With r2SCAN, we obtain for Ca₂CoN₂Ni (Pmmm, #47) a maximum atomic magnetic moment μ_max of 1.38 Bohr magnetons, a saturation magnetization of 0.00 T and a FM stabilisation energy against the most favourable competing order of -142 meV per magnetic atom.

With r2SCAN, we obtain for B₂CoW₂ (Immm, #71) an incompressibility of 359 GPa.

With r²SCAN+rVV10, against HSE06's band edges, we obtain for a cobalt-for-indium substitution (Co_In) in BaIn₂Se₄ (Fddd, #70) a donor depth below Ec of 2.38 eV, an energy of the defect's acceptor level (E_VBM = 0) of 1.24 eV and a deepest defect energy level (above the VBM or below the CBM, whichever is closer) of 1.24 eV.

With r²SCAN+rVV10, we obtain for NaInGeSe4 (I-4) an incompressibility of 23 GPa.

With r²SCAN+rVV10, we obtain for a neutral gallium vacancy (V_Ga) in Ga₄Sb₂SnTe (I4̄2m, #121) a ΔM_tot per vacancy of 0.00 Bohr magnetons.

Calculations on the CdGaRh₂(103) surface (P4/mmm, #123) with r2SCAN yield a work function of 4.40 eV.

With r2SCAN, we obtain for Cl₃RbZn (P2₁, #4) an atomic volume of 33.0 Å3/atom.

With r²SCAN+rVV10, we obtain for the CdLi₂Sb(110) surface (Fm3̄m, #225) an E_surf of 0.59 J/m².